Crystal, Case, Method, Remark, Result
"W (110), bare", "inhibitor layer of pinacolborane (bound by HBpin → BC6H12O2* + ½ H2), lateral cell area: 1.48 nm²", RPBE//r2SCAN+rVV10, r2SCAN+rVV10 missed its lab check on layers' densities and losses, "saturation uptake per unit area, until sites run out or further molecules gain over 1.6 eV less than the first 2.7 molecules per nm²"
"Rh (111), bare", "inhibitor layer of (dimethylamino)trimethylsilane (bound by SiMe3(NMe2) → SiC5H14N* + ½ H2), lateral cell area: 0.99 nm²", optB88-vdW//r2SCAN+rVV10, r2SCAN+rVV10 missed its lab check on layers' densities and losses; its electronic state is in doubt, "saturation uptake per unit area, until sites run out or further molecules gain over 1.0 eV less than the first 2.0 molecules per nm²"
clean TiN(100), "inhibitor layer of benzoic acid (bound by PhCOOH → C7H5O2* + ½ H2), lateral cell area: 1.78 nm²", rev-vdW-DF2//r2SCAN+rVV10, r2SCAN+rVV10 missed its lab check on layers' densities and losses; its electronic state is in doubt, "saturation uptake per unit area, until sites run out or further molecules gain over 1.8 eV less than the first 5.6 molecules per nm²"
"disordered RuO2 layer on Ru(0001), with 3.8 OH per nm² (a model of ruthenium's native oxide)", "inhibitor layer of 3-hexyne (bound by hexyne → C6H10*), lateral cell area: 1.57 nm²", r2SCAN+rVV10, this method missed its lab check on layers' densities and losses; one more molecule would fit; one patch of a glass that a learned potential made, "saturation uptake per unit area, until sites run out or further molecules gain over 0.5 eV less than the first 0.6 molecules per nm²"